formula & space group & case & method & remark & ionization potential [eV] \\
\hline
WCrO$_6$ & P4/n & isolated sheet, N = 2 layers & HSE06 & doubtful & 9.40 \\